elemental silicon (Si), substitutional indium impurity neighboring a substitutional gold impurity, charge 0, spin 1, about C3v symmetry, nucleus: Si with 4 Si at 2.35 to 2.36 Å, 5.72 Å from the atom with the most spin, mean of 3 alike | DD-PBE0 on HSE06 geometries (remark: the ground state is unsure) | net spin on the atom (in its Voronoi cell): 0.021 electrons
monoclinic HfO2 in P21/c, Nb on Hf's site next to interstitial H, charge +1, spin 1/2, about C1 symmetry, nucleus: Nb with 7 O at 2.05 to 2.20 Å and 1 H at 2.33 Å, part of the defect and with the most spin | DD-PBE0 on HSE06 geometries | net spin on the atom (in its Voronoi cell): 0.760 electrons
4H-SiC in P63mc, C on Si's site next to F on C's site, 4H polytype, charge 0, spin 1/2, on the hexagonal site of Si and the quasi-cubic site of C, about Cs symmetry, nucleus: Si with 4 C at 1.88 to 1.90 Å, 2.64 Å from the atom with the most spin, mean of 2 alike | hybrid DFT (HSE06) | net spin on the atom (in its Voronoi cell): 0.035 electrons | net s spin on the atom (in its PAW sphere): 0.006 electrons | net p spin on the atom (in its PAW sphere): 0.007 electrons | net d spin on the atom (in its PAW sphere): 0.008 electrons
HfZrO4 in Pc, Y on Zr's site next to a vacancy of O, polar orthorhombic phase, Hf and Zr in alternate (001) planes, charge +2, spin 1/2, on the O site with 1 Hf and 2 Zr at a mean 2.11 Å, about C1 symmetry, nucleus: Hf with 7 O at 2.07 to 2.24 Å, 2.11 Å from the atom with the most spin | hybrid DFT (HSE06) | net spin on the atom (in its Voronoi cell): -0.007 electrons | net p spin on the atom (in its PAW sphere): -0.001 electrons | net d spin on the atom (in its PAW sphere): -0.007 electrons